compound; symmetry; case; method; strain along the (0001) plane normal [%]
Zn3CdMg2Te6; P3m1; +1.6% biaxial strain in the (0001) plane; r2SCAN meta-GGA; -1.053